GGA-PBEsol predicts that a (010)-cut slab of ordered GaP0.5Sb0.5 (about 7 Å thick ({11-20} on the underlying hexagonal axes), with B for the outermost Ga) has a work function of 5.14 eV.

SOGGA predicts that a (10-10)-oriented hexagonal Hf6GaP2 surface (#189) (12.3 Å film) has a work function of 3.73 eV.

MS-PBEl predicts that a (11-20)-oriented rhombohedral SrMgNiGa surface (#160) (8.5 Å film) has a work function of 3.13 eV.

v2-sregTM gives a (10-10)-oriented hexagonal Mg3Y3PdCu2 surface (#189) (19.2 Å film) a work function of 3.24 eV.

GGA-PBEsol gives a (010)-cut slab of MgZrNi2 (about 10 Å thick (on the ordered crystal's own axes), with Cd for the outermost Mg) a work function of 4.02 eV.

HSE gives the (100) surface of ScHfSn (P4/nmm) (12.5 Å film) a work function of 3.82 eV.

vdW-DF2 gives a (11-20)-oriented hexagonal ZrCuSn surface (#187) (8.8 Å film) a work function of 4.04 eV.

GGA-PBEsol predicts that a (11-20)-oriented hexagonal YbHg2 surface (#191) (9.7 Å film) has a work function of 3.93 eV.

r²SCAN gives the (110) surface of Ba5CaMg4 (P4/mmm) (12.2 Å film) a work function of 2.45 eV.

HSE predicts that a (111)-oriented cubic Ti6Al2C surface (#225) (14.1 Å film) (remark: doubtful) has a work function of 4.22 eV.

MS-PBEl predicts that a (10-10)-oriented hexagonal Be2Ru surface (#194) (11.2 Å film) has a work function of 4.50 eV.

HISS predicts that a (110)-cut slab of Ir5CoAl4 (about 8 Å thick) (remark: doubtful) has a work function of 4.98 eV.

HISS gives a (110)-oriented tetragonal Pd8Te surface (#139) (11.7 Å film) a work function of 4.99 eV.

r²SCAN predicts that a (100)-cut slab of Pt2Al (about 11 Å thick, with Au for the outermost Pt) has a work function of 4.70 eV.

r²SCAN+rVV10 gives a (10-10)-oriented hexagonal ScTi2Zn6 surface (#191) (6.4 Å film) a work function of 4.70 eV.

HSE12s gives a (10-10)-oriented hexagonal Sc6PtSe2 surface (#189) (6.5 Å film) a work function of 3.18 eV.

HISS predicts that a (001)-oriented tetragonal TiPd4Ni3Ge4 surface (#111) (19.2 Å film) (remark: doubtful) has a work function of 4.64 eV.

HSE predicts that the (001) surface of Ni6Cu5Al (Immm) (10.7 Å film) has a work function of 4.68 eV.

HISS predicts that the (001) surface of WNiSi (Pnma) (3.5 Å film) has a work function of 4.30 eV.

r²SCAN gives a (110) film of Ta5Nb4Pt (about 9 Å thick ({110} on the underlying cubic axes), with Hf for the outermost Nb) a work function of 4.47 eV.

vdW-DF-C09 predicts that the (001) surface of Hf2Sn (I4/mmm) (19.2 Å film) has a work function of 3.42 eV.

GGA-PBEsol gives the (110) surface of LaAgCu (C2/m) (7.7 Å film) a work function of 2.47 eV.

r²SCAN predicts that a (0001)-cut slab of TaRu3 (about 9 Å thick, with Rh for the outermost Ru) has a work function of 4.36 eV.

AM05 predicts that the (100) surface of SrLa2Sn2 (P4/mbm) (9.0 Å film) has a work function of 1.97 eV.

OFR2 gives a (100)-oriented tetragonal SrAu2Zn2 surface (#139) (8.4 Å film) a work function of 3.61 eV.

HSE gives a (100)-oriented tetragonal YCo2Ga2 surface (#139) (6.0 Å film) a work function of 3.93 eV.

HSE gives a (110)-oriented tetragonal ordered Ta0.5Nb0.5W surface (#123) (6.8 Å film) a work function of 4.88 eV.

GGA-PBEsol predicts that a (110)-oriented tetragonal Pt3Ni2Au surface (#123) (3.9 Å film) has a work function of 5.58 eV.

r²SCAN+rVV10 gives the (001) surface of TiAl2 (I41/amd) (18.1 Å film) a work function of 4.40 eV.

HSE12s gives the (11-20) surface of BaYPt2P2 (P-3m1) (6.2 Å film) a work function of 3.79 eV.

r²SCAN+rVV10 gives the (010) surface of TaNiP (Pnma) (7.1 Å film) a work function of 4.60 eV.

PBEsol+SOC gives a (10-10)-oriented hexagonal WNi2 surface (#191) (10.5 Å film) a work function of 4.90 eV.